DFT results

Formula, Symmetry, System, Theory, Remark, Result
CaMg2Sb2, P-3m1, +2% biaxial strain in the (0001) plane, PBEsol, -, hole effective mass (harmonic mean over directions) 0.194 m₀; strain energy Es 6.370 meV per atom; mean in-plane stress σ∥ (positive = tensile) 1.795 GPa
hexagonal NbRu7, P-6m2, -, r2SCAN, -, calculated density 11.85 g cm⁻³; average distance from each atom to its closest neighbor 2.643 Å; unit-cell parameter a 2.725 Å; c-axis lattice parameter 17.45 Å; average distance from the Nb site to its 12 nearest neighbors 2.788 Å
rhombohedral ordered Si0.5Ge0.5, R3, at 2.5 GPa, BLYP, -, density of states within about 0.2 eV of the Fermi energy 0.131 states/eV per atom
trigonal CrNbWN3, P3m1, -, r2SCAN, not the ground state; doubtful, formation energy from the elements -0.61 eV/atom
rhombohedral CuNbO3, R-3, -, PBEsol, doubtful: the cell is unstable against strain in DFT, C11 237.5 GPa; C12 151.2 GPa; C13 76.88 GPa; C33 142.7 GPa; C44 -7.20 GPa
orthorhombic ordered Zn0.75Cd0.25Se, Amm2, -, Stillinger-Weber (force field), -, Γ-point frequency of the computational cell's topmost phonon branch 372.9 cm^-1; enthalpy of mixing ΔH_mix from the P42/mnm end members CdSe and ZnSe 12.38 meV per atom
tetragonal SbNO, P-4, -, PBEsol, without LO-TO splitting, highest phonon wavenumber at q = 0 (without LO–TO splitting) 780 cm^-1
orthorhombic Nb2MoCN2, Amm2, -, r2SCAN, -, atomic volume 10.8 Å³/atom
orthorhombic Ti3NbCN3, Pmm2, on the lattice of Ti3VCN3, r2SCAN, -, resistivity ρ at 300 K 18.4 μΩ cm
Ga2AlP2As, P3m1, +3.6% biaxial strain in the (0001) plane, r2SCAN+D3(BJ), -, atomic volume 22.2 Å³/atom
tetragonal Hf4ZrN4, I4/m, -, r2SCAN, -, atomic volume 13.0 Å³/atom
tetragonal MgGa2SiN4, I-42m, -, PBEsol, without LO-TO splitting, highest phonon wavenumber at q = 0 (without LO–TO splitting) 794 cm^-1
tetragonal ZrIn2Ga, I4/mmm, -, PBEsol, -, formation energy from the elements -0.39 eV/atom
hexagonal MgLu2N, P63/mmc, -, PET-OMat-S (machine-learned potential), -, shear modulus (VRH average) 31.95 GPa; E_Hill 81.81 GPa; C11 130.2 GPa; C12 41.86 GPa; C13 25.28 GPa; C33 116.2 GPa
triclinic Zn2GeSiSbP3, P1, on the lattice of Zn2SnSiSbP3, HSE06, -, theoretical minimum vertical band gap 1.483 eV
monoclinic InAlGa2As4, Cm, -, optB88-vdW, -, enthalpy of mixing ΔH_mix from the Cm end members InAl3As4 and InGa3As4 3.029 meV per atom
orthorhombic Na2POF5, Imm2, -, PBEsol+U, -, lowest Γ-point phonon frequency excluding acoustic modes (imaginary reported as negative) -77.32 cm^-1
tetragonal CsO4I, I41/amd, -, SG4, -, CBM effective mass 0.72 m₀
orthorhombic Ga3AlPBi3, Amm2, -, PET-OMat-S (machine-learned potential), -, formation energy from the elements 0.02 eV/atom
orthorhombic Al5N2As3, Imm2, on the lattice of Ga5N2As3, TASK, doubtful: the gap is so narrow that the bands may be crossed or inverted, theoretical minimum vertical band gap 0.098 eV
monoclinic Ba2SrPbPt2O6, Cm, -, HSE06, -, formation energy from the elements -1.73 eV/atom
rhombohedral SrCaPBr, R3m, on the lattice of SrCaAsBr, DSH, -, theoretical minimum vertical band gap 2.906 eV
tetragonal AgIn3As2S2, P-4m2, at 3 GPa, HSE06, -, theoretical VBM–CBM gap 0.81 eV
orthorhombic Ta3WCo2, Fmm2, -0.75% biaxial strain in the (001) plane, PBEsol, -, atomic volume 14.6 Å³/atom
cubic ordered SrTe0.75S0.25, Pm-3m, -, vdW-DF3-opt1, -, atomic volume 33.8 Å³/atom
monoclinic BaPbTi3O8, Cm, -, LDA, doubtful: it includes the strain energy of another functional's geometry, enthalpy of mixing ΔH_mix from the C2/m end members Pb2Ti3O8 and Ba2Ti3O8 -13.16 meV per atom
orthorhombic PbMg2ZnSeTe3, Amm2, -, PET-MAD-S 1.6 (machine-learned potential), -, bulk modulus B0 42 GPa
monoclinic Cd4Al2PNO4, Cm, -, r2SCAN, -, CBM effective mass 0.18 m₀
triclinic KSnS3, P-1, -, PBEsol, -, bulk modulus B0 18 GPa
tetragonal Mg2TiCu, I4/mmm, -, r2SCAN, -, atomic volume 17.5 Å³/atom
cubic CaPbF6, Fm-3m, at 4 GPa, PBEsol, -, atomic volume 18.7 Å³/atom
A15 V3Sn, -, +1% biaxial strain in the (001) plane, HSE12, -, density of states within about 0.2 eV of the Fermi energy 0.589 states/eV per atom; strain energy Es 4.089 meV per atom; mean in-plane stress σ∥ (positive = tensile) 4.184 GPa